- EuZn2PAs in #156, +1.2% shear strain between [11-20] and [1-100]: PBE mean distance to the nearest neighbour 2.597 Å, shortest distance from As to its first shell of neighbours 2.521 Å, longest distance from As to its first shell of neighbours 2.631 Å
- ordered K1.5Na0.5SO4 in #164, +2.4% biaxial strain in the (10-10) plane, other dimensions held: PBEsol mean distance to the nearest neighbour 1.821 Å, shortest distance from Na to its first shell of neighbours 2.355 Å, longest distance from Na to its first shell of neighbours 2.426 Å
- alpha-TeO2, -3.6% uniaxial strain along [110], other dimensions held: PBEsol (remark: doubtful) mean distance to the nearest neighbour 1.923 Å, shortest distance from O to its first shell of neighbours 1.921 Å
- BaZrSe3 in #194, on the lattice of BaZrS3: PBEsol mean distance to the nearest neighbour 2.777 Å, mean distance from the Se site to its 2 nearest neighbours 2.625 Å
- PdF2 in #136, on the lattice of NiF2: PBEsol mean distance to the nearest neighbour 1.926 Å, mean distance from the Pd site to its 6 nearest neighbours 1.999 Å
- In2GaAlN4 in Cm, +2% uniaxial strain along [100], other dimensions held: PBE mean distance to the nearest neighbour 2.002 Å, shortest distance from Ga to its first shell of neighbours 1.942 Å, longest distance from Ga to its first shell of neighbours 2.044 Å
- Zr4SiO10 in #166, on the lattice of Zr4TiO10: PBEsol mean distance to the nearest neighbour 2.085 Å, mean distance from the Si site to its 8 nearest neighbours 2.031 Å
- AgAlO2 in P4/mmm, on the lattice of AgGaO2: r2SCAN+D3(BJ) mean distance to the nearest neighbour 2.054 Å, mean distance from the Al site to its 4 nearest neighbours 1.875 Å
- ScInGa2O6 in #146, -3.6% uniaxial strain along [1-100], other dimensions held: PBEsol mean distance to the nearest neighbour 1.948 Å, shortest distance from Ga to its first shell of neighbours 1.912 Å, longest distance from Ga to its first shell of neighbours 2.064 Å
- NbW3Se6Te2, two-dimensional (2D) nanosheet: PBEsol mean distance to the nearest neighbour 2.564 Å, height between the outermost atoms 3.621 Å, lattice constant a 6.702 Å, lattice constant b 11.54 Å, mean distance from the Nb site to its 6 nearest neighbours 2.630 Å
- TaN in #194, on the lattice of MoN: PBEsol mean distance to the nearest neighbour 2.156 Å, mean distance from the Ta site to its 6 nearest neighbours 2.156 Å
- GeBiGaTe4, two-dimensional (2D) nanosheet: PBEsol mean distance to the nearest neighbour 2.868 Å, height between the outermost atoms 10.64 Å, lattice constant a 4.127 Å, mean distance from the Ga site to its 6 nearest neighbours 2.860 Å
- MoS2, sheet, +0.5% uniaxial strain along a shortest lattice vector: PBE mean distance to the nearest neighbour 2.411 Å, height between the outermost atoms 3.122 Å, shortest distance from S to its first shell of neighbours 2.411 Å, longest distance from S to its first shell of neighbours 2.415 Å, transverse strain in the plane -0.124 %
- GeSi2 in #164, +3.6% biaxial strain in the (0001) plane, other dimensions held: PBEsol mean distance to the nearest neighbour 2.399 Å, shortest distance from Si to its first shell of neighbours 2.371 Å, longest distance from Si to its first shell of neighbours 2.456 Å
- InGaSSe in P-6m2, -3% uniaxial strain along [0001], other dimensions held: PBE+D3(BJ) mean distance to the nearest neighbour 2.503 Å, shortest distance from S to its first shell of neighbours 2.401 Å, longest distance from S to its first shell of neighbours 2.401 Å
- GdGa in #63, +1% biaxial strain in the (001) plane, other dimensions held: PBEsol mean distance to the nearest neighbour 2.827 Å, shortest distance from Gd to its first shell of neighbours 3.060 Å, longest distance from Gd to its first shell of neighbours 3.188 Å
- ScZn5 in P6/mmm, on the lattice of ScNi5: PBE mean distance to the nearest neighbour 2.447 Å, mean distance from the Zn site to its first shell of neighbours 2.398 Å
- Zr2Mo2InTe8 in #44, +1% biaxial strain in the (001) plane, other dimensions held: PBE mean distance to the nearest neighbour 2.773 Å, shortest distance from Mo to its first shell of neighbours 2.699 Å, longest distance from Mo to its first shell of neighbours 3.303 Å
- skutterudite CoAs3, +4.5% shear strain between [001] and [110]: r²SCAN mean distance to the nearest neighbour 2.314 Å, shortest distance from As to its first shell of neighbours 2.303 Å, longest distance from As to its first shell of neighbours 2.598 Å
- ordered Ba1.5Sr0.5Bi in #71, +1.5% biaxial strain in the (010) plane, other dimensions held: PBE mean distance to the nearest neighbour 3.674 Å, shortest distance from Ba to its first shell of neighbours 3.656 Å, longest distance from Ba to its first shell of neighbours 4.711 Å
- ordered W0.75Mo0.25Se1.25Te0.75 in #6, +1.8% shear strain between [010] and [001]: PBE+D3(BJ) mean distance to the nearest neighbour 2.579 Å, shortest distance from Te to its first shell of neighbours 2.698 Å, longest distance from Te to its first shell of neighbours 2.712 Å
- ordered AgGaS0.5Se1.5 in #156, on the lattice of In2Ga2SSe3: PBE+D3(BJ) mean distance to the nearest neighbour 2.454 Å, mean distance from the Ag site to its 4 nearest neighbours 2.427 Å
- ordered Ba0.5Sr0.5TiO3 in #123, +2% uniaxial strain along [110], other dimensions held: PBE mean distance to the nearest neighbour 2.166 Å, shortest distance from Ti to its first shell of neighbours 1.991 Å, longest distance from Ti to its first shell of neighbours 2.035 Å
- Lu4CoSn8 in #25, +1% biaxial strain in the (001) plane, other dimensions held: r²SCAN mean distance to the nearest neighbour 2.899 Å, shortest distance from Sn to its first shell of neighbours 2.421 Å, longest distance from Sn to its first shell of neighbours 3.746 Å